Computed values

We ran r2SCAN with HSE06 band edges on MoSi2 on β-Ga2O3(001) (remark: this method failed its lab check) and found that its Schottky barrier Φ_n is 0.32 eV and its Schottky barrier Φ_p is 3.86 eV.
When a V2AlC (0001) contact to SnWO4 (010) is calculated with r2SCAN+rVV10 with HSE06 band edges (remark: this method failed a lab check: a barrier's change between two metals on one substrate), the Schottky barrier Φ_n is 0.37 eV and the Schottky barrier Φ_p is 1.41 eV.
We ran r2SCAN with HSE06 band edges on ScB2 on c-BN (001) (remark: this method failed its lab check) and found that its Schottky barrier Φ_n is 2.54 eV and its Schottky barrier Φ_p is 3.24 eV.
When Sb(0001) on BaO-ended BaTiO3(001) (cubic perovskite structure) is calculated with r2SCAN+rVV10 with HSE06 band edges, the Schottky barrier Φ_n is 2.40 eV.
When the single-layer antimonene/Ru (10-11) interface is calculated with r2SCAN+rVV10 with HSE06 band edges (remark: the sheet didn't stay whole; this method failed a lab check: a barrier's change between two contacts, against spectra), the Schottky barrier Φ_n is 0.972 eV and the Schottky barrier Φ_p is 0.497 eV.
We ran r2SCAN with HSE06 band edges on ScIr2 on Si (110) (remark: this method failed its lab check) and found that its Schottky barrier Φ_n is 0.50 eV and its Schottky barrier Φ_p is 0.62 eV.
When In on Ge(111) is calculated with r2SCAN with HSE06 band edges, the Schottky barrier Φ_n is 0.72 eV and the Schottky barrier Φ_p is -0.06 eV. Experiment gives In on Ge a Schottky barrier for electrons of 0.64 eV (300 K, n-type, highest reported value).
We ran r2SCAN with HSE06 band edges on Mo2N on Ge(111) (remark: this method failed its lab check) and found that its Schottky barrier Φ_n is 0.63 eV and its Schottky barrier Φ_p is 0.02 eV.